DFT results

Compound & Space group & Method & Magnetization M [Bohr magnetons per atom] \\
\hline
TlAlF4 & P4/mbm & r2SCAN+rVV10 & 0.00 \\
Rb₃GaSe₃ & #12 & r2SCAN+rVV10 & 0.00 \\